Computed values

Cr2Al3Co3O12 in R3, no. 146 | r²SCAN | volume per atom: 9 Å^3/atom